Simulation summary

formula & space group & system & theory & remark & result \\
\hline
CdBrI & - & sheet, +1.6% biaxial strain in its plane & DFT (PBEsol) & - & average distance from each atom to its closest neighbor 2.869 Å; geometric thickness (center to center of the outermost atoms) 3.193 Å; shortest bond length from I to its first coordination sphere 2.959 Å; longest I bond length in the first coordination shell 2.959 Å \\
C$_4$NbTa$_2$V & #25 & -2.25% strain along the [100] axis, no transverse cell relaxation & r2SCAN meta-GGA & - & average distance from each atom to its closest neighbor 2.160 Å; shortest bond length from C to its first coordination sphere 2.138 Å; longest C bond length in the first coordination shell 2.223 Å \\
As$_2$Ga$_5$P$_3$ & #160 & -4.5% strain along the [1$\bar{1}$00] axis, no transverse cell relaxation & DFT (PBE) & - & average distance from each atom to its closest neighbor 2.363 Å; shortest bond length from P to its first coordination sphere 2.348 Å; longest P bond length in the first coordination shell 2.381 Å \\
Pt7NiGe2Si6 & Pm & +1.6% uniaxial strain along [100], other dimensions held & DFT-LDA & - & average distance from each atom to its closest neighbor 2.398 Å; shortest bond length from Ni to its first coordination sphere 2.350 Å; longest Ni bond length in the first coordination shell 2.879 Å \\
Fe5Ni2 & C2/m & +2.4% biaxial strain in the (001) plane, other dimensions held & DFT (PBE) & - & average distance from each atom to its closest neighbor 2.470 Å; shortest bond length from Fe to its first coordination sphere 2.470 Å; longest Fe bond length in the first coordination shell 3.054 Å \\
V3PdCu3Mg & P4mm & +2.4% biaxial strain in the (001) plane, other dimensions held & DFT (PBEsol) & - & average distance from each atom to its closest neighbor 2.592 Å; shortest bond length from Mg to its first coordination sphere 2.615 Å; longest Mg bond length in the first coordination shell 2.839 Å \\
cubic GaS$_8$V$_4$ & - & +2.4% strain along the [001] axis, no transverse cell relaxation & DFT (PBE) & - & average distance from each atom to its closest neighbor 2.313 Å; shortest bond length from S to its first coordination sphere 2.308 Å; longest S bond length in the first coordination shell 2.587 Å \\
AuCuSn$_2$ & #164 & +3% biaxial strain in (10$\bar{1}$0), no Poisson relaxation & DFT (PBEsol) & - & average distance from each atom to its closest neighbor 2.730 Å; shortest bond length from Sn to its first coordination sphere 2.765 Å; longest Sn bond length in the first coordination shell 2.879 Å \\
4H-SiC & P63mc & +3% biaxial strain in the (0001) plane, other dimensions held & DFT (PBE) & - & average distance from each atom to its closest neighbor 1.914 Å; shortest bond length from C to its first coordination sphere 1.910 Å; longest C bond length in the first coordination shell 1.942 Å \\
Al$_3$InSb$_4$ & #115 & at the lattice parameters of GaAl$_3$Sb$_4$ & DFT-LDA & - & average distance from each atom to its closest neighbor 2.632 Å; average distance from the In site to its 4 nearest neighbors 2.729 Å \\
Sb$_2$SnTe$_4$ & - & nanosheet, ε$_{biax}$ = +1.2% in plane & DFT (PBE) & - & average distance from each atom to its closest neighbor 3.091 Å; geometric thickness (center to center of the outermost atoms) 11.01 Å; shortest bond length from Sn to its first coordination sphere 3.176 Å; longest Sn bond length in the first coordination shell 3.176 Å \\
In$_6$Se$_7$ & #11 & -2.25% biaxial strain in (100), no Poisson relaxation & DFT (PBEsol) & - & average distance from each atom to its closest neighbor 2.705 Å; shortest bond length from Se to its first coordination sphere 2.647 Å; longest Se bond length in the first coordination shell 3.042 Å \\
AlAs$_5$In$_4$ & #119 & -2.4% strain along the [100] axis, no transverse cell relaxation & DFT (PBEsol) & - & average distance from each atom to its closest neighbor 2.562 Å; shortest bond length from As to its first coordination sphere 2.465 Å; longest As bond length in the first coordination shell 2.618 Å \\
manganese(II) bromide & #12 & at the lattice parameters of MnCl$_2$ & rVV10 & - & average distance from each atom to its closest neighbor 2.623 Å; average distance from the Br site to its 3 nearest neighbors 2.626 Å \\
BrPV & - & nanosheet, ε$_{biax}$ = -1% in plane & DFT (PBEsol) & - & average distance from each atom to its closest neighbor 2.407 Å; geometric thickness (center to center of the outermost atoms) 3.142 Å; shortest bond length from P to its first coordination sphere 2.330 Å; longest P bond length in the first coordination shell 2.330 Å \\
Ge$_3$N$_8$Si$_3$ & #6 & +1.5% biaxial strain in (100), no Poisson relaxation & DFT (PBE) & - & average distance from each atom to its closest neighbor 1.787 Å; shortest bond length from Ge to its first coordination sphere 1.842 Å; longest Ge bond length in the first coordination shell 1.889 Å \\
S$_4$SnV & - & nanosheet & DFT (PBEsol) & - & average distance from each atom to its closest neighbor 2.395 Å; geometric thickness (center to center of the outermost atoms) 2.865 Å; a 3.403 Å; b-axis lattice constant 6.223 Å; average distance from the V site to its 6 nearest neighbors 2.372 Å \\
Cd$_8$Se$_3$Te$_5$ & #6 & -3.6% strain along the [010] axis, no transverse cell relaxation & r2SCAN meta-GGA & - & average distance from each atom to its closest neighbor 2.696 Å; shortest bond length from Te to its first coordination sphere 2.768 Å; longest Te bond length in the first coordination shell 2.818 Å \\
WTiTe4 & - & sheet & DFT (PBE) & - & average distance from each atom to its closest neighbor 2.757 Å; geometric thickness (center to center of the outermost atoms) 4.192 Å; a 3.365 Å; b-axis lattice constant 6.571 Å; average distance from the Ti site to its 8 nearest neighbors 2.856 Å \\
B$_3$N$_8$Nb$_3$ & #174 & at the lattice parameters of B$_3$V$_3$N$_8$ & DFT (PBEsol) & - & average distance from each atom to its closest neighbor 1.660 Å; average distance from the Nb site to its 4 nearest neighbors 1.962 Å \\
CsGaO$_2$ & #123 & at the lattice parameters of TlGaO$_2$ & rev-vdW-DF2 & - & average distance from each atom to its closest neighbor 2.210 Å; average distance from the Cs site to its 4 nearest neighbors 3.183 Å \\
ZrSnPtSe6 & R3 & +1.6% biaxial strain in the (0001) plane, other dimensions held & rev-vdW-DF2 & - & average distance from each atom to its closest neighbor 2.594 Å; shortest bond length from Sn to its first coordination sphere 2.740 Å; longest Sn bond length in the first coordination shell 2.771 Å \\
PbSe & - & sheet, -2% biaxial strain in its plane & DFT (PBEsol) & - & average distance from each atom to its closest neighbor 2.805 Å; geometric thickness (center to center of the outermost atoms) 2.821 Å; shortest bond length from Pb to its first coordination sphere 2.805 Å; longest Pb bond length in the first coordination shell 2.995 Å \\
GeSiO4 & P21 & +1.6% uniaxial strain along [001] & DFT (PBEsol) & doubtful & average distance from each atom to its closest neighbor 1.665 Å \\